{"formula": "LiCa2IrN2", "sg": "Pmmm", "xc": "r2SCAN meta-GGA", "phonon contribution to the resistivity at 77 K (Ziman formula, r2SCAN meta-GGA) [μΩ-cm]": 0.38, "phonon-limited temperature coefficient of resistivity α (300 K) [% per K]": 0.493, "τ_Drude (300 K, r2SCAN) [fs]": 64.4, "ħω_p (r²SCAN) [eV]": 4.41, "r2SCAN square-wire resistivity ρ (w = 8 nm, T = 300 K) [μΩ-cm]": 2.7}